crystal & case & functional & remark & result \\
\hline
amorphous InGaZnO4 cooled from the melt at 3 K/ps & In atom (bonded to 5 O; 3.68 Å from the defect) at interstitial H (charge -1; as H on metal; nearest metals Ga at 1.6 Å, Zn at 2.0 Å, Zn at 2.4 Å, Ga at 3.1 Å and Zn at 3.1 Å) & LAK on r2SCAN geometries & such values missed their lab check, which had only other elements; a learned potential made the glass; usually not the lowest form at this charge & ¹¹⁵In quadrupolar coupling constant C_Q -272 MHz \\
amorphous In2O3 & In atom (bonded to 5 O; 3.82 Å from the defect) at an O vacancy holding one H (charge +1; as H on metal; the missing O was bonded to 3 In; nearest metals In at 2.2 Å, In at 2.2 Å, In at 2.3 Å, In at 3.8 Å and In at 3.8 Å) & DFT-r2SCAN & such values missed their lab check, which had only other elements; a learned potential made the glass; the sign means little, as η is near 1 & ¹¹⁵In quadrupolar coupling constant C_Q -176 MHz; quadrupolar asymmetry 0.93 \\
amorphous phase of In-Ga-Zn-O with 3:1:1 cation stoichiometry & In atom (bonded to 4 O and 1 H; to 5 O without the defect; 1.93 Å from the defect) at an O vacancy holding two H (charge +2; as one H on metal and a hydroxyl; the missing O was bonded to 1 In and 3 Zn; nearest metals In at 2.0 Å, Zn at 2.1 Å, Zn at 2.3 Å, Zn at 2.8 Å and Zn at 3.1 Å) & DFT-r2SCAN & such values missed their lab check, which had only other elements; a learned potential made the glass & ¹¹⁵In quadrupolar coupling constant C_Q 82 MHz; quadrupolar asymmetry 0.43 \\
amorphous In-Ga-Zn oxide (In:Ga:Zn = 3:1:2) & In atom (with a share of the trapped electrons; neighbours O at 2.13, 2.17, 2.39 and 2.42 Å; nearest metal Zn at 2.63 Å; 2.0 Å from the defect) at an O vacancy (charge 0; the missing O was bonded to 3 In and 1 Zn; nearest metals Zn at 1.5 Å, In at 2.0 Å, In at 2.4 Å, In at 2.7 Å and In at 3.4 Å) & HSE06 on r2SCAN geometries & such values missed their lab check, which had only other elements; a learned potential made the glass; includes a lasting rearrangement of the glass & ¹¹⁵In quadrupolar coupling constant C_Q -365 MHz; quadrupolar asymmetry 0.54 \\
amorphous In-Ga-Zn oxide (In:Ga:Zn = 1:2:1) & In atom (bonded to 6 O at 2.11 to 2.41 Å), defect-free, quenched sample 4 & DFT-r2SCAN & such values missed their lab check, which had only other elements; a learned potential made the glass & ¹¹⁵In quadrupolar coupling constant C_Q 133 MHz; quadrupolar asymmetry 0.58 \\
amorphous phase of In-Ga-Zn-O with 4:2:3 cation stoichiometry & In atom (bonded to 5 O at 2.09 to 2.24 Å), melt-quench model no. 4, without defects & HSE06 on r2SCAN geometries & such values missed their lab check, which had only other elements; a learned potential made the glass & ¹¹⁵In quadrupolar coupling constant C_Q 239 MHz \\
amorphous phase of In-Ga-Zn-O with 10:1:1 cation stoichiometry & In atom (bonded to 4 O and 1 H; to 5 O without the defect; 2.25 Å from the defect) at an O vacancy holding one H (charge +1; as H on metal; the missing O was bonded to 3 In; nearest metals In at 2.1 Å, In at 2.3 Å, In at 2.4 Å, In at 2.9 Å and Zn at 3.2 Å) & LAK on r2SCAN geometries & such values missed their lab check, which had only other elements; a learned potential made the glass & ¹¹⁵In quadrupolar coupling constant C_Q 213 MHz \\
a-In-Ga-O (cation ratio In:Ga = 3:1) & In atom (neighbours O at 2.17, 2.17, 2.23, 2.24, 2.27 and 2.62 Å; H at 2.00 Å; nearest metal In at 3.29 Å; 2.0 Å from the defect) at an O vacancy holding one H (charge +1; as H on metal; the missing O was bonded to 3 In; nearest metals In at 2.0 Å, In at 2.1 Å, In at 2.2 Å, In at 3.7 Å and In at 3.7 Å) & HSE06 on r2SCAN geometries & such values missed their lab check, which had only other elements; a learned potential made the glass & ¹¹⁵In quadrupolar coupling constant C_Q 127 MHz; quadrupolar asymmetry 0.78 \\
amorphous In-Zn oxide (In:Zn = 5:1) & In atom (bonded to 6 O at 2.06 to 2.58 Å), defect-free, quenched sample 1 & r2SCAN with semicore states & such values missed their lab check, which had only other elements; a learned potential made the glass & ¹¹⁵In quadrupolar coupling constant C_Q -324 MHz \\
a-In-Zn-O (cation ratio In:Zn = 2:1) & In atom (bonded to 5 O; to 6 O without the defect; 2.64 Å from the defect) at an O vacancy (charge +2; the missing O was bonded to 3 In; nearest metals In at 2.2 Å, In at 2.4 Å, In at 2.6 Å, In at 3.2 Å and Zn at 3.3 Å) & DFT-r2SCAN & such values missed their lab check, which had only other elements; a learned potential made the glass; the sign means little, as η is near 1 & ¹¹⁵In quadrupolar coupling constant C_Q -197 MHz; quadrupolar asymmetry 0.92 \\
amorphous phase of In-Ga-Zn-O with 1:3:6 cation stoichiometry & In atom (bonded to 5 O; 2.55 Å from the defect) at an O vacancy holding two H (charge +2; as one H on metal and a hydroxyl; the missing O was bonded to 1 In, 1 Ga and 1 Zn; nearest metals Ga at 2.1 Å, Zn at 2.5 Å, In at 2.7 Å, Zn at 3.3 Å and Ga at 3.5 Å) & LAK on r2SCAN geometries & such values missed their lab check, which had only other elements; a learned potential made the glass & ¹¹⁵In quadrupolar coupling constant C_Q 229 MHz \\
amorphous phase of In-Ga-Zn-O with 5:1:3 cation stoichiometry & In atom (bonded to 5 O; 3.29 Å from the defect) at an O vacancy holding one H (charge -1; as H on metal; the missing O was bonded to 2 In, 1 Ga and 1 Zn; nearest metals In at 1.8 Å, In at 1.9 Å, In at 2.7 Å, In at 3.3 Å and Ga at 3.6 Å) & HSE06 on r2SCAN geometries & such values missed their lab check, which had only other elements; a learned potential made the glass; it may ionize in a larger cell; metals trap two of the electrons, and in HSE06 such forms are almost never as stable as charge +1 & ¹¹⁵In quadrupolar coupling constant C_Q -218 MHz \\
amorphous phase of In-Ga-Zn-O with 4:1:1 cation stoichiometry & In atom (bonded to 5 O at 2.05 to 2.46 Å), melt-quench model no. 2, without defects & HSE06 on r2SCAN geometries & such values missed their lab check, which had only other elements; a learned potential made the glass & ¹¹⁵In quadrupolar coupling constant C_Q 230 MHz \\
amorphous phase of In-Ga-Zn-O with 2:1:1 cation stoichiometry & In atom (bonded to 6 O; 3.90 Å from the defect) at an O vacancy holding one H (charge -1; as H on metal; the missing O was bonded to 3 In and 1 Ga; nearest metals In at 1.8 Å, In at 2.4 Å, Ga at 2.6 Å, In at 3.5 Å and In at 3.6 Å) & HSE06 on r2SCAN geometries & such values missed their lab check, which had only other elements; a learned potential made the glass; it may ionize in a larger cell; metals trap two of the electrons, and in HSE06 such forms are almost never as stable as charge +1; includes a lasting rearrangement of the glass & ¹¹⁵In quadrupolar coupling constant C_Q 242 MHz \\
a-In-Ga-O (cation ratio In:Ga = 1:1) & In atom (bonded to 6 O at 2.10 to 2.26 Å), melt-quench model no. 1, without defects & LAK on r2SCAN geometries & such values missed their lab check, which had only other elements; a learned potential made the glass & ¹¹⁵In quadrupolar coupling constant C_Q 214 MHz \\
amorphous phase of In-Ga-Zn-O with 2:2:1 cation stoichiometry & In atom (bonded to 5 O at 2.05 to 2.27 Å), melt-quench model no. 6, without defects & HSE06 on r2SCAN geometries & such values missed their lab check, which had only other elements; a learned potential made the glass; the sign means little, as η is near 1 & ¹¹⁵In quadrupolar coupling constant C_Q -164 MHz \\